Computed values

We ran r²SCAN+rVV10 on Sn single atom + V_Se(top) + V_Se(bottom), nearest pair, in free-standing 1T-PtSe$_2$ monolayer (remark: not checked against measurements; leaving the opening costs more) and found that its barrier to pass through the sheet from its deepest site is 1.45 eV.
We ran r²SCAN+rVV10 on Mo single atom + V_Se(top) + V_Se(bottom), nearest pair, in free-standing 1T-HfSe$_2$ monolayer (remark: not checked against measurements; may not be converged; the empty opening is metastable) and found that its barrier to pass through the sheet from its deepest site is 1.20 eV.
We ran r²SCAN+rVV10 on V single atom on a free-standing 1H-MoSe$_2$ monolayer with a single O-for-Se substitution in the top Se layer (remark: not checked against measurements; assumes that the spin changes freely; a lower state that displaces an atom of the sheet isn't counted) and found that its barrier to pass through the sheet from its deepest site is 2.16 eV.